Calculated properties

[PBE] beta-Si3N4 [P63/m, no. 176], (0001) biaxial strain, ε = -0.75%: lattice constant a = 7.603 Å, c lattice constant = 2.935 Å, ρ = 3.171 g cm⁻³, mean nearest-neighbour (NN) spacing = 1.735 Å, minimum first-shell coordination distance d_min of N = 1.732 Å, longest N bond length in the first coordination shell = 1.744 Å [lab value: unstrained Si3N4 (hexagonal, P63/m): a = 7.608, c = 2.911 Å (298 K, hexagonal form with the shorter c axis); unstrained Si3N4 (β, P63/m): density = 3.187 g/cm³ (theoretical density from lattice)]
[PET-MAD-S 1.6 (machine-learned potential)] HgZn7Se4S4 [Pm, no. 6], (001) biaxial strain, ε = -1%: E_strained − E_unstrained = 1.761 meV/atom, half-trace of the in-plane stress tensor (compression negative) = -1.302 GPa